formula & space group & theory & specific isochoric heat capacity c$_{v}$ at T = 298 K [kJ/(kg K)] \\
\hline
BaPr2MnS5 & I4/mcm & DFT (r2SCAN) & 0.331 \\
In3(PO4)2 & I-43d & DFT (r2SCAN) & 0.423 \\
phosphorus nitride imide & #13 & DFT (r2SCAN) & 0.788 \\
SSe$_{5}$Sr$_{6}$ & #12 & r²SCAN+rVV10 & 0.304 \\